Calculated properties

Within DFT (PBEsol), Y2Fe4SiGe3 (Amm2) is found to have a calculated electronic band gap of 0.0 eV.
zinc-blende AlP (F-43m) was studied in TPSS, where its calculated electronic band gap equals 1.6 eV. When it is measured, the band gap is 2.5 eV (0 K).
Ca4TeSF4 (C2/m) was studied in r²SCAN+D3(BJ)-ATM, where its calculated electronic band gap equals 2.6 eV.
Within TM, Sr8RuIr3 (Pm-3m) is found to have a calculated electronic band gap of 0.0 eV.
In3Al2As5 (R3m) (at 3 GPa) was studied in r²SCANh, where its calculated electronic band gap equals 1.4 eV.
Ge2BiGaSe5 (Cm) (on the lattice of Ge2BiSbSe5) was studied in GW (G0W0@r²SCAN), where its calculated electronic band gap equals 0.8 eV.
LaTi2Zn (P4mm) was studied in rev-vdW-DF2, where its calculated electronic band gap equals 0.0 eV.
B2PAs (Pmc21) (+1.2% biaxial strain in the (001) plane) was studied in GFN1-xTB (tight binding), where its calculated electronic band gap equals 2.3 eV.
Lu2YAlO6 (R-3) (on the lattice of La2YAlO6) was studied in DD-r²SCANH, where its calculated electronic band gap equals 6.3 eV.
BeGePAs (I212121) was studied in optPBE-vdW, where its calculated electronic band gap equals 0.7 eV.
Ta2NbSi2C5 (P3m1) was studied in OFR2, where its calculated electronic band gap equals 0.0 eV.
CdZn3SeTeS2 (Amm2) was studied in GW (G0W0@r²SCAN), where its calculated electronic band gap equals 1.9 eV.
Within optPBE-vdW, CaNaSCl (R3m) is found to have a calculated electronic band gap of 3.2 eV.
Within r²SCAN0, galena (lead sulphide) (+2% biaxial strain in the (111) plane, other dimensions held) is found to have a calculated electronic band gap of 1.7 eV. Experimentally, unstrained PbS (Fm-3m) has a band gap of 0.41 eV (bulk).
Within HISS+SOC, PdSe2Br2Cl4 (P-1) (at 4 GPa) is found to have a calculated electronic band gap of 2.8 eV.
Within B3PW91, TaCoCuAl (F-43m) is found to have a calculated electronic band gap of 0.8 eV.
CuPd5As (P4/mmm) was studied in hybrid DFT (HSE06), where its calculated electronic band gap equals 0.0 eV.
Hf2S3Te (P3m1) was studied in LDA (VWN), where its calculated electronic band gap equals 0.0 eV.
GeSi9C2 (Pmm2) (+0.8% uniaxial strain along [100]) was studied in DFT (r2SCAN), where its calculated electronic band gap equals 0.0 eV.
Within PBE0, MgPb4S5 (R-3m) is found to have a calculated electronic band gap of 1.4 eV.
BeZn2SeTeS (Cm) was studied in hybrid DFT (HSE06), where its calculated electronic band gap equals 2.4 eV.
Fr2Rb2CuAg3Te4 (Cm) was studied in HSEsol, where its calculated electronic band gap equals 1.2 eV.
Within BEEF-vdW, MgHfCu2Ga2 (P-3m1) is found to have a calculated electronic band gap of 0.0 eV.
Within M08-HX, Ca2MgSe3 (P-3m1) is found to have a calculated electronic band gap of 5.4 eV.
In3AlAs2Sb2 (P3m1) (-2% uniaxial strain along [0001]) was studied in DFT-LDA, where its calculated electronic band gap equals 0.0 eV.
Within hybrid DFT (HSE06), TlSe-type KInS2 is found to have a calculated electronic band gap of 3.3 eV.
MoW2Rh5 (Amm2) was studied in DFT-LDA, where its calculated electronic band gap equals 0.0 eV.
Within hybrid DFT (HSE06), NbRu2 (I4/mmm) is found to have a calculated electronic band gap of 0.0 eV.
Mg3HgZn4S8 (P3m1) was studied in hybrid DFT (HSE06), where its calculated electronic band gap equals 2.2 eV.
Cd3ZnTeS3 (Pmm2) was studied in hybrid DFT (HSE06), where its calculated electronic band gap equals 1.6 eV.
Within hybrid DFT (HSE06), Y6P3TeS2 (C2/m) (+2.25% shear strain between [100] and [010]) is found to have a calculated electronic band gap of 0.0 eV.
CrB-type vanadium monoboride (+1.2% biaxial strain in the (100) plane) was studied in hybrid DFT (HSE06), where its calculated electronic band gap equals 0.0 eV. Experimentally, unstrained VB (Cmcm) has a band gap of 0 eV (metallic, no gap).